r2SCAN meta-GGA gives substitutional In on the Si site at the interstitial-type Frank partial dislocation in Si [Fd-3m, No. 227] (Burgers vector 1/3⟨111⟩, line along ⟨110⟩, fault plane (111), core structure: 5/7 ring, with every atom fourfold, one defect per 15.4 Å of line) a nearest-neighbor distance of In in bulk, q = -1 of 2.51 Å and a q_Löwdin(In), bulk, defect charge -1 of -0.07 e.